Experiment gives Ca(OH)2 (P-3m1) a density of 2.2 g/cm³ (relative density) and a cohesive energy of 2097.9 kJ/mol (298 K, enthalpy of atomisation at 298.15 K). r²SCAN predicts that Ca(OH)2 [P-3m1] has a crystal density of 2.29 g/cm3, an energy relative to competing phases of -43 meV/atom and an E_coh of 4.50 eV atom⁻¹. Experiment gives Ca2SiO4 (Pna21) a density of 3.158 g/cm³ (α'L, high-temperature polymorph). r²SCAN gives calcium orthosilicate (Ca₂SiO₄) [Pna2₁] a crystal density of 3.17 g/cm3 and an E_coh of 6.19 eV atom⁻¹. r²SCAN gives HoIrSi₃ [I4mm] a crystal density of 8.68 g/cm3 and a density of states at the Fermi energy of 0.25 per eV per atom. r²SCAN gives LiLaSb [I4/mmm] a crystal density of 5.30 g/cm3, an energy relative to competing phases of 55 meV/atom, an E_coh of 3.71 eV atom⁻¹ and a density of states at the Fermi energy of 0.59 per eV per atom. rev-vdW-DF2 predicts that ScTe3 [P21/m] has a crystal density of 6.07 g/cm3, an energy relative to competing phases of 73 meV/atom and a density of states at the Fermi energy of 0.37 per eV per atom. r²SCAN predicts that RbCdAlF₆ [F4̄3m] has a crystal density of 4.21 g/cm3, an energy relative to competing phases of 51 meV/atom and an E_coh of 4.39 eV atom⁻¹. r²SCAN predicts that LiPtSn₂ [Fm3̄m] has a crystal density of 9.65 g/cm3, an energy relative to competing phases of 219 meV/atom, an E_coh of 3.77 eV atom⁻¹ and a density of states at the Fermi energy of 0.43 per eV per atom. When CdGa2Se4 (I-4) is measured, the density is 5.32 g/cm³ (defect chalcopyrite). r²SCAN+rVV10 gives defect chalcopyrite cadmium selenogallate a crystal density of 5.28 g/cm3, an energy relative to competing phases of -18 meV/atom and an E_coh of 3.33 eV atom⁻¹. r²SCAN predicts that CsRbNiF₆ [F4̄3m] has a crystal density of 3.96 g/cm3, an energy relative to competing phases of 8 meV/atom and an E_coh of 3.75 eV atom⁻¹. r²SCAN gives CaCr4Al8 [I4/mmm] a crystal density of 3.58 g/cm3, an energy relative to competing phases of 6 meV/atom, an E_coh of 3.69 eV atom⁻¹ and a density of states at the Fermi energy of 0.23 per eV per atom. r²SCAN gives K₄Mo₃O₁₀(OH)₂ [P1] a crystal density of 3.03 g/cm3, an energy relative to competing phases of 46 meV/atom and an E_coh of 4.85 eV atom⁻¹. GGA-PBE predicts that YRu₂Si₂ [I4/mmm] has a crystal density of 6.89 g/cm3, an E_coh of 6.26 eV atom⁻¹ and a density of states at the Fermi energy of 0.48 per eV per atom. r²SCAN gives Ni₃GaTe₂ [P6₃/mmc] a crystal density of 7.41 g/cm3, an energy relative to competing phases of -25 meV/atom, an E_coh of 3.86 eV atom⁻¹ and a density of states at the Fermi energy of 0.61 per eV per atom. GGA-PBEsol predicts that antiperovskite Mn₃GaC has a crystal density of 7.70 g/cm3 and a density of states at the Fermi energy of 0.64 per eV per atom. r²SCAN predicts that NpAu₂Cd₂ [C2/m] has a crystal density of 12.95 g/cm3, an energy relative to competing phases of 11 meV/atom, an E_coh of 3.06 eV atom⁻¹ and a density of states at the Fermi energy of 0.43 per eV per atom. r²SCAN+U gives CaNiO₃ [P6₃22] a crystal density of 4.00 g/cm3 and an energy relative to competing phases of 8 meV/atom.